Computed values

Formula; Space group; Case; Method; Remark; Work function φ [eV]
Ga3 Sr2 Zn6; #189; (10-10) surface plane, film 13.3 angstroms in thickness; BEEF-vdW; -; 3.43
YCo2BGe; -; (100) film, about 7 Å thick (on the ordered crystal's own axes); PBEsol; -; 3.86
Pd2 W1; #71; (100) surface plane, film 5.5 angstroms in thickness; r²SCAN+SOC; -; 4.71
Ag3 Pt1; -; (010) slab, approx. thickness: 8 Å, orientation: {110} (parent cubic basis); HISS; -; 4.43
CaV2Ga4; I4/mmm; (101) surface, 8.1 Å film; rMS-RPBEl; -; 4.45
Ag2 Co2 Cu1; #160; (11-20) surface plane, film 4.0 angstroms in thickness; r2SCAN; -; 4.27
ZrPtGe; Pnma; (001) surface, 15.3 Å film; LDA; -; 4.29
C4 Mo2 Si1 Zr1; #156; (11-20) surface plane, film 5.1 angstroms in thickness; PBEsol; -; 4.13
Co2 Cr1; #63; (001) surface plane, film 7.8 angstroms in thickness; r2SCAN; doubtful; 4.97
Pt1 Rh5; #123; (110) surface plane, film 5.7 angstroms in thickness; MS0; -; 5.12
PtAuAgZn; P4mm; (110) surface, 8.1 Å film; r²SCAN+SOC; -; 4.73
Pt2NiAg; P4/mmm; (110) surface, 5.8 Å film; r2SCAN; doubtful; 5.02
Ba1 Fe1 P2 W1; #119; (100) surface plane, film 3.8 angstroms in thickness; PBEsol; -; 4.19
marcasite-type nickel diselenide; -; (001) surface plane, film 5.4 angstroms in thickness; HSE06; -; 4.84
sodium nickel oxide; #14; (110) surface plane, film 11.7 angstroms in thickness; PBEsol; -; 3.71
Cu1 La2 Pd2; #71; (100) surface plane, film 9.1 angstroms in thickness; PBEsol; -; 3.10
Co1 Pd5; #65; (100) surface plane, film 5.7 angstroms in thickness; HSE06; -; 4.86
Al1 Cr4 Te8; #216; (001) surface plane, film 5.5 angstroms in thickness; PBEsol; -; 4.86
Nb2 Ta6 Ti1; #164; (10-10) surface plane, film 8.0 angstroms in thickness; r²SCAN+SOC; -; 3.90
YScCu; I4mm; (110) surface, 7.0 Å film; HSE06; -; 2.96
Sc3 Zr1; #187; (11-20) surface plane, film 9.8 angstroms in thickness; PBEsol; -; 3.16
Ga1 Pd2 Sr1; #194; (10-10) surface plane, film 7.5 angstroms in thickness; HSE06; -; 3.18
Ti2PdN; P63/mmc; (11-20) surface, 5.9 Å film; r²SCAN+D3(BJ)-ATM; -; 3.43
Mo1 S2 Te2 W1; #6; 2D sheet, 2 ML; TASK; doubtful; 5.82